DFT results

At the r2SCAN+rVV10 level, La4SiSbN in #63 shows a La 5d partial density of states at the Fermi level per eV per La atom of 0.74, a La 4f partial density of states at the Fermi level per eV per La atom of 0.077, a Si 3p partial density of states at the Fermi level per eV per Si atom of 0.20, a Sb 5s partial density of states at the Fermi level per eV per Sb atom of 0.005, a Sb 5p partial density of states at the Fermi level per eV per Sb atom of 0.067 and a N 2p partial density of states at the Fermi level per eV per N atom of 0.085. According to DFT-HSE06, PdPS4 in #2 has a calculated electronic band gap of 0.00 eV.